The etch step (*Si)3SiF + MeOH(g) → (*Si)3Si(OCH3) + HF(g) (MeOH replacing F) on slab of Si(111) whose top-layer atoms are each capped with one F (1.15 nm² slab model) was studied in r2SCAN+rVV10 (remark: its k-points omit Γ, so the gap may be too wide), where its lowest unoccupied energy level of the slab relative to vacuum after the reaction step and removal of any gaseous product equals -5.02 eV.
Within HSE06-D3(BJ)//r2SCAN+rVV10, the etch step (*O)Si(OH)3 + H2O(g) + H2O(g) → *OH + H2O(g) + Si(OH)4(g) (H2O breaking the last Si-O back bond, with a second H2O as the proton's relay; once the site has reacted with 1 H2O) on α-quartz SiO2(0001) with 9.7 geminal silanols per nm² (1.44 nm² cell) is found to have a lowest unoccupied energy level of the slab relative to vacuum after the reaction step and removal of any gaseous product of -1.73 eV.